DD-RSH-CAM run on monoclinic HfO2, B on the O site, Wyckoff position 4e, coordinated by 3 Hf and 1 O at an average distance of 2.19 Å (remark: a further charge may be stable) finished: highest stable charge state = 5 e, lowest stable charge state = -3 e
ωB97M-V//r²SCAN+rVV10 run on AlMe3 adsorbed on Si(100)-(2×1), with one F on each dimer atom, coverage 0.85 per nm², intact (remark: not checked against measurements; at best metastable, as a reacted form is lower in r2SCAN+rVV10) finished: adsorption energy referenced to half a gas-phase Al2Me6 dimer = -0.21 eV
r²SCAN with HSE06 band edges run on rutile TiO2, As interstitial, under the most favourable growth conditions for the dopant, Δμ_As = 0 eV relative to the elemental phase (remark: a lower state may be missing; not checked against measurements) finished: formation energy E_f of the defect with charge +3 for a Fermi level at the top of the valence band = -4.21 eV, formation energy E_f of the defect with charge +1 for a Fermi level at the top of the valence band = 2.12 eV
PBE0-D3(BJ)/SMD//B3LYP-D4 with no outer waters run on aqueous equilibrium [AsO2(HO2)2]⁻ + H2O2 + H2O ⇌ [As(HO2)3(OH)3]⁻, ligand, in any protonation state: peroxide (remark: not checked against measurements, and ωB97M-V/SMD's mean absolute error on binding constants is 8.1 log units) finished: base-10 logarithm of the equilibrium constant at 25 °C = -3.7